Calculated properties

With DFT-r2SCAN, we obtain for CsLiCd2Bi2 (P-3m1) a total magnetic moment per atom of 0.00 μB/atom.
With DFT-r2SCAN, we obtain for C2HN3 (Cc) a total magnetic moment per atom of 0.00 μB/atom.
With DFT-r2SCAN, we obtain for NaTlO (R3m) a total magnetic moment per atom of 0.00 μB/atom.
With r2SCAN+rVV10, we obtain for Na3VSe3S (R3c) a total magnetic moment per atom of 0.00 μB/atom.
Calculations on RbH (Pm-3m) with DFT-HSE06 yield a total magnetic moment per atom of 0.00 μB/atom.
Calculations on Ge2P2S6 (P3) with r2SCAN+D4 yield a total magnetic moment per atom of 0.00 μB/atom.
With r2SCAN+rVV10, we obtain for CaTaO3(OH) (Cm) a total magnetic moment per atom of 0.00 μB/atom.
With r2SCAN+rVV10, we obtain for AgSbP2S6 (P2_1) a total magnetic moment per atom of 0.00 μB/atom.